Calculated properties

Task: estimate the r2SCAN result for N on O's site in amorphous Ga-Zn oxide (Ga:Zn = 5:1) (charge 0, with N bonded to Ga at 1.85 Å, Ga at 1.88 Å, Zn at 2.00 Å) (remark: a learned potential made the glass).
Answer: AIM charge q(N) of that atom -1.19 e

Q: What does r2SCAN give for N_O in a-InGaZnO4 (charge 0, with N bonded to Ga at 1.89 Å, Zn at 1.95 Å, In at 2.20 Å) (remark: a learned potential made the glass)?
A: The AIM charge q(N) of that atom is -1.13 e.

Q: What does r2SCAN give for N on O's site in amorphous In2O3 (charge 0, with N bonded to In at 2.14 Å, In at 2.14 Å, In at 2.20 Å) (remark: a learned potential made the glass)?
A: The AIM charge q(N) of that atom is -1.06 e.

Task: estimate the r2SCAN result for N on O's site in amorphous In-Ga-Zn oxide (In:Ga:Zn = 1:1:2) (charge 0, with N bonded to Zn at 1.96 Å, In at 2.17 Å, In at 2.18 Å, In at 2.27 Å) (remark: a learned potential made the glass).
Answer: AIM charge q(N) of that atom -1.22 e

Q: What does r2SCAN give for N on O's site in amorphous In-Ga-Zn oxide (In:Ga:Zn = 2:1:1) (charge 0, with N bonded to Zn at 1.92 Å, In at 2.13 Å, In at 2.15 Å, In at 2.21 Å) (remark: a learned potential made the glass)?
A: The AIM charge q(N) of that atom is -1.27 e.

Q: What does r2SCAN give for N on O's site in amorphous In-Ga-Zn oxide (In:Ga:Zn = 2:3:1) (charge 0, with N bonded to Ga at 1.92 Å, Zn at 1.93 Å, Zn at 1.95 Å, In at 2.17 Å) (remark: a learned potential made the glass)?
A: The AIM charge q(N) of that atom is -1.31 e.